DFT results

Bi2Te2S/InSe heterobilayer; r2SCAN+rVV10; areal binding energy: 12.7 meV/Å^2; d_int: 3.53 Å; interfacial dipole shift: -0.0394 eV
SrFI on ZrSe3; r2SCAN+rVV10; areal binding energy: 11.5 meV/Å^2; d_int: 3.71 Å; interfacial dipole shift: -0.0316 eV
BiTeCl/WSi2N4 heterobilayer; r2SCAN+rVV10 (remark: unreliable, as it has next to no gap); areal binding energy: 13.7 meV/Å^2; d_int: 3.22 Å; interfacial dipole shift: 0.0621 eV
ZrNI/GaS heterobilayer; r2SCAN+rVV10; areal binding energy: 13.8 meV/Å^2; d_int: 3.66 Å; interfacial dipole shift: -0.0222 eV
ZrNI on ZrSe2; r2SCAN+rVV10; areal binding energy: 14.3 meV/Å^2; d_int: 3.60 Å; interfacial dipole shift: -0.125 eV
LaOBr on SbI3; r2SCAN+rVV10; areal binding energy: 9.23 meV/Å^2; d_int: 3.61 Å; interfacial dipole shift: -0.0247 eV
MoSSe/W0.75Mo0.25S2 heterobilayer; r2SCAN+rVV10; areal binding energy: 17.8 meV/Å^2; d_int: 3.50 Å; interfacial dipole shift: -0.0354 eV
Sb2Te2Se/HfNBr heterobilayer; r2SCAN+rVV10; areal binding energy: 13.7 meV/Å^2; d_int: 3.66 Å; interfacial dipole shift: 0.0727 eV
BiClTe/In2Se3-tet heterobilayer; r2SCAN+rVV10; areal binding energy: 11.5 meV/Å^2; d_int: 3.63 Å; interfacial dipole shift: -0.0203 eV
CdI2/HfNBr heterobilayer; r2SCAN+rVV10; areal binding energy: 11.3 meV/Å^2; d_int: 3.66 Å; interfacial dipole shift: 0.0218 eV
WSi2N4 on PtTe2; r2SCAN+rVV10; areal binding energy: 16.7 meV/Å^2; d_int: 3.54 Å; interfacial dipole shift: -0.206 eV
MgCl2 on SnS; r2SCAN+rVV10; areal binding energy: 11.0 meV/Å^2; d_int: 3.48 Å; interfacial dipole shift: -0.185 eV